DFT results

With r²SCAN on HSE06 geometries, we obtain for the Mg–vacancy complex (Mg_Al–V_Al) in wurtzite AlN (charge -1, spin 3/2, about Cs symmetry, nucleus: N with 3 Al at 1.84 Å, 3.23 Å from the atom with the most spin) (remark: in a test radical the isotropic part was over 25% off the all-electron value) an isotropic ¹⁴N hfcc of 12.3 MHz and an axial part b of the ¹⁴N hyperfine interaction (A∥ = a_iso + 2b) of 5.94 MHz.
Calculations on the O–Si complex (O_N–Si_B) in c-BN (charge +1, spin 1/2, about Cs symmetry, nucleus: N with 3 B at 1.56 to 1.57 Å and 1 Si at 1.69 Å, 3.09 Å from the atom with the most spin, mean of 2 alike) with r²SCAN on HSE06 geometries (remark: this charge is never the stable one; in a test radical the isotropic part was over 25% off the all-electron value) yield an isotropic ¹⁴N hfcc of 6.91 MHz and an axial part b of the ¹⁴N hyperfine interaction (A∥ = a_iso + 2b) of 1.10 MHz.
With DD-PBE0 on HSE06 geometries, we obtain for a Pd-on-Ga substitution in wurtzite GaN (charge -1, spin 1, about Cs symmetry, nucleus: N with 3 Ga at 1.90 to 1.91 Å and 1 Pd at 2.14 Å, 2.14 Å from the atom with the most spin) an isotropic ¹⁴N hfcc of 16.1 MHz, an axial part b of the ¹⁴N hyperfine interaction (A∥ = a_iso + 2b) of 5.26 MHz, a ¹⁴N NQCC of 0.44 MHz and a net unpaired spin inside the atomic Voronoi polyhedron of 0.225 electrons.